Simulation summary

Crystal  Symmetry  System  Method  Remark  Result
anatase TiO2 co-doped with 1 La substituting for Ti and 1 interstitial Li per 16 formula units  -  lowest-energy configuration found, zero stress  LDA  the same calculation in r2SCAN+rVV10 missed its lab check; the rutile cell is partly reconstructed; the rutile cell can't hold a distortion that may lower it; these methods wrongly put other TiO2 phases below rutile  total energy with respect to the rutile phase -44.9 meV per formula unit
defect complex of an oxygen vacancy and an added hydrogen atom near the a-SiO2/a-InGaZnO4 heterointerface (model 2)  -  distance from interface 1 into the amorphous InGaZnO4: 6.6 Å  TASK  one site in one model; one charge is only metastable; the glass itself may hold the carrier; the passivant doesn't stay bonded at the defect; the defect moves or rebonds away from this site; an unsure charge correction; its depth differs with its charge; the same calculation in HSE06 missed its lab check  thermodynamic charge-state transition energy (+3/+1) measured from the valence band top of amorphous InGaZnO4 2.89 eV
gaseous MnCp(CO)2(CNMe)  -  name: dicarbonyl(cyclopentadienyl)(methyl isocyanide)manganese  ωB97X-D3(BJ)  -  ZPE 4.140 eV
α-quartz GeO2  P3121  F on O's site next to Y on Ge's site, charge +1, spin 1/2, about C1 symmetry, nucleus: Ge with 4 O at 1.73 to 1.74 Å, 3.6 Å from the atom with the most spin  DD-PBE0 on HSE06 geometries  the isotropic part lacks core polarization  ⁷³Ge Fermi contact hyperfine interaction 0.58 MHz; anisotropic ⁷³Ge hyperfine coupling constant b (A∥ = a + 2b) -0.06 MHz
O diffusion along the bcc Nb Σ5[001](210) STGB  -  -  PBEsol  the same calculation in r2SCAN missed its lab check  sum of migration energy along [001] and any defect formation energy 1.07 eV; sum of migration energy along [1-20] and any defect formation energy 1.58 eV; activation energy difference relative to bulk diffusion, along the easiest direction -0.01 eV; activation energy in the easiest direction minus the bulk value, plus the segregation energy -0.49 eV
4H-carborundum  -  pair made of a silicon-on-carbon antisite defect and a fluorine interstitial defect, 4H polytype, charge +1, on the C site with 4 Si at 1.89 Å, atom: C with 5 Si at 1.92 to 2.38 Å, 4.0 Å from the defect  HSE06 ΔSCF on r2SCAN geometries  such values missed their lab check  ΔE_B(C 1s) relative to the same site in the perfect lattice 0.77 eV; C 1s BE shift referenced to the mean over C sites in the pristine host 0.79 eV
ZrSiO4  I41/amd  interstitial Mn, in the growth that favours it most, with chemical potentials relative to the elements of -0.03 eV for Mn  r2SCAN with HSE06 band edges  a lower state may be missing; not checked against measurements  formation energy (charge +2, Fermi level at VBM) -4.42 eV; formation energy (charge +1, Fermi level at VBM) -0.46 eV; formation energy (charge 0, Fermi level at VBM) 4.68 eV; formation energy (charge -1, Fermi level at VBM) 10.69 eV; formation energy (charge -2, Fermi level at VBM) 16.64 eV; formation energy (charge -3, Fermi level at VBM) 22.44 eV
dissociation of adsorbed AlBr3 into AlBr2* and Br* on Al-terminated ZrAl3(110) (D0₂₃ structure)  -  -  RPBE//rev-vdW-DF2  -  forward barrier E_a,fwd, referenced to the adsorbed reactant 0.01 eV; saddle-point energy with respect to the gaseous reactant -1.44 eV
adsorbed Au monomer on compressively strained Al(111) (1.5%, biaxial)  -  -  transition-state theory on r2SCAN+rVV10  not checked against measurements; the prefactor is assumed, and may be tenfold off  rate constant k_ex(25 °C) per path for exchange with a surface atom 3.1 s⁻¹; rate constant k_ex(100 °C) per path for exchange with a surface atom 680 s⁻¹; rate constant k_ex(250 °C) per path for exchange with a surface atom 320000 s⁻¹; rate constant k_ex(400 °C) per path for exchange with a surface atom 9.5e+06 s⁻¹
Ru(0001), with a quarter layer of O in hcp hollows (2×2)  -  C atom (bonded to 3 H and Si; one of 3 alike) of intact adsorbed trimethyl(pyrrolidino)silane, coverage 0.99 per nm²  r2SCAN ΔSCF on r2SCAN+rVV10 geometries  not checked against measurements; the hole is probably overscreened in this small cell; a charge-transfer final state, so the main line may lie higher  core-level C 1s binding-energy shift (relative to C bonded to 3 H and Si in gaseous SiMe3(NC4H8), after adding the adsorbate-free surface's work function) 0.35 eV
amorphous InGaZnO4 with a low mass density of 5.24 g cm⁻³  -  Zn atom (neighbours O at 1.87, 1.88 and 1.90 Å; nearest metal Ga at 2.83 Å; 2.78 Å from the defect) at an O vacancy holding one H (charge 0; as H on metal; the missing O was bonded to 2 Ga and 1 Zn; nearest metals Ga at 2.1 Å, Ga at 2.5 Å, Zn at 2.7 Å, Ga at 3.4 Å and In at 3.4 Å)  LAK on r2SCAN geometries  not checked against measurements; a learned potential made the glass; the isotropic part lacks core polarization; this form is never the stable one in HSE06  isotropic part of the ⁶⁷Zn hyperfine interaction -6.4 MHz; smallest-magnitude principal value of the ⁶⁷Zn hyperfine tensor -6.0 MHz; zinc-67 principal hyperfine parameter A of intermediate magnitude -6.5 MHz; principal ⁶⁷Zn hyperfine coupling constant of largest magnitude -6.8 MHz
amorphous Ga-Zn oxide (Ga:Zn = 1:5)  -  O atom (bonded to 1 Ga and 3 Zn; 3.26 Å from the defect) at interstitial H (charge +1; as a hydroxyl; nearest metals Zn at 2.4 Å, Ga at 2.5 Å, Zn at 2.6 Å, Ga at 2.6 Å and Zn at 2.8 Å)  HSE06 on r2SCAN geometries  such values missed their lab check; a learned potential made the glass  C_Q(¹⁷O) 2.70 MHz
amorphous In-Ga-Zn oxide (In:Ga:Zn = 2:3:1)  -  O atom (bonded to 1 In, 1 Ga and 1 Zn; 1.63 Å from the defect) at interstitial H (charge +1; as a hydroxyl; nearest metals Ga at 2.6 Å, Zn at 2.6 Å, In at 2.7 Å, In at 2.7 Å and In at 2.7 Å)  r²SCAN  not checked against measurements; a learned potential made the glass; the structure isn't a minimum in HSE06; includes a lasting rearrangement of the glass; without the cell's charged background, about 0.2 eV higher per unit of positive charge; with the core hole its sign may differ  ΔE_B(O 1s, initial state) with respect to the pristine-film O average -0.01 eV; initial-state O 1s core-level binding energy shift relative to the same atom in the defect-free structure 0.17 eV
AlEt3 adsorbed on bare bixbyite Y2O3(111)  -  coverage 0.52 × 10¹⁴ cm⁻², molecular state  r2SCAN+rVV10  -  shortest C-Y bond length between adsorbate and surface 2.78 Å; shortest Al-O bond length between adsorbate and surface 1.80 Å; largest Al-C bond length change, adsorbed minus free molecule 0.096 Å; largest C-H bond length change, adsorbed minus free molecule 0.014 Å
intermediate in the aqueous cleavage of the Si-O bond of Si(OH)3-OSi(NH2)3 (a cluster model of silicon oxynitride) by OH⁻  -  3 further explicit waters, etchant at 1 mol/L, associative path; at this point: adduct  B3LYP-D4/C-PCM  -  distance between the central Si and the leaving O 1.809 Å
atomic H adsorbed on Co/Si-terminated CoSi(100) precovered with 1.3 iPr-amd per nm²  -  1.56 nm² cell, iPr-amd: N,N'-diisopropylacetamidinate  optB88-vdW//rev-vdW-DF2  the same calculation in rev-vdW-DF2 missed its lab check on clean surfaces  formation energy referenced to gas-phase H2 -0.21 eV
Ir(acac)(CO)2 adsorbed on Ir(211) precovered with 7.7 NH per nm²  -  1.82 nm² cell, acac: acetylacetonate  r2SCAN+rVV10//rev-vdW-DF2  the same calculation in rev-vdW-DF2 missed its lab check on clean surfaces; it may split as it lands  E_ad (negative = bound) -2.88 eV; adsorption energy difference from the bare surface (positive if weaker) 2.22 eV
Ti  P63/mmc  Nb on Ti's site at the top of the slip by 1/3[-12-10] on (10-10)  RPBE on r2SCAN geometries  not checked against measurements  E_seg at the site nearest the fault plane, negative for binding -0.208 eV
amorphous In-Zn oxide (In:Zn = 1:5)  -  O atom (bonded to 4 Zn; 3.86 Å from the defect) at an O vacancy (charge +2; the missing O was bonded to 4 Zn; nearest metals Zn at 1.9 Å, Zn at 2.2 Å, Zn at 2.5 Å, Zn at 2.5 Å and Zn at 3.3 Å)  HSE06 on r2SCAN geometries  such values missed their lab check; a learned potential made the glass  C_Q(¹⁷O) 4.18 MHz
hydroxylated (101) surface of α-cristobalite SiO2, 4.9 OH nm⁻², all single silanols  -  reaction O-WCl4* + H2S → O-WCl3(SH)* + HCl (co-reactant's ligand exchange; following O-H* + WCl5 → O-WCl4* + HCl; the grafted W is bonded to one O and one OH of the surface), surface cell area 1.63 nm²  transition-state theory on rev-vdW-DF2//r2SCAN+rVV10  r2SCAN+rVV10 missed its lab check on barriers; the products lie above the transition state; the saddle may be that of another motion  log10 of the rate coefficient in s⁻¹ for crossing the barrier out of the adsorbed state at 300 °C 6.8; log10 of the rate coefficient in s⁻¹ for crossing the barrier out of the adsorbed state at 400 °C 7.8
aqueous cleavage of the Si-O bond of Si(CH=CH2)(CH3)2-OSiH3 (a cluster model of a silylated oxide or low-k film) by H3PO4  -  3 extra explicit H2O, [etchant] = 1 M, direct route, no adduct  PBE0-D3(BJ)/SMD//B3LYP-D4  this method missed its lab check; the change with temperature is unreliable  log₁₀(k_TST/s⁻¹) per bond (80 °C, [etchant] = 1 M) -3.1; log₁₀(k_TST/s⁻¹) per bond (160 °C, [etchant] = 1 M) -1.9
an extra Y atom in hydrogenated amorphous carbon (a-C:H) with 36% H  -  charge +1, Fermi level at mid-gap, mean over cells' lowest sites  r2SCAN+rVV10 on r2SCAN geometries  not checked against measurements; the glass is a bond-switching model; an electronic state is unsure; the glass settled further in some cells  solution energy with bulk yttrium as the reference state -0.45 eV; solution energy referenced to the isolated Y atom -4.79 eV
aluminium arsenide (AlAs)  F-43m  Si_As substitutional defect at a 30° Shockley partial with Al core, Burgers vector 1/6⟨112⟩, line along ⟨110⟩, glide plane (111), core structure: glide set, with its core atoms paired along the line, one defect per 16.1 Å of line  HSE06 on r2SCAN geometries  not checked against measurements  most stable charge state at the dislocation core with the Fermi level at mid-gap 1 e; thermodynamically stable defect charge state in bulk, midgap Fermi level -1 e; (0/-1) transition level above the bulk valence band maximum for the defect in bulk material 0.29 eV
substitutional Ni at the Si site 0.7 Å below the Si/Ti-terminated TiSi(210) surface  -  in the b < c < a setting  rev-vdW-DF2  this method missed its lab check on pure metals  substitutional incorporation energy of Ni from its ferromagnetic elemental solid, with the displaced Si placed in solid Si 1.02 eV; energy of the impurity at this site relative to the same kind of site 5.0 Å deep (negative means more stable here) 0.16 eV